| formula | case | method | remark | ³⁵Cl isotropic HFCC [MHz] | b(³⁵Cl) (with A∥ = a + 2b) [MHz] |
|---|---|---|---|---|---|
| 4H-SiC | B–Cl complex (B$_\text{Si}$–Cl$_\text{C}$), 4H polytype, charge -1, spin 1/2, on the hexagonal site of C and the quasi-cubic site of Si, about C1 symmetry, nucleus: Cl with 2 Si at 2.14 to 2.44 Å and 1 B at 2.31 Å, part of the defect, 2.44 Å from the atom with the most spin | PBEsol on HSE06 geometries | the isotropic part lacks core polarization; in a test radical the isotropic part was over 25% off the all-electron value | 39.8 | 2.66 |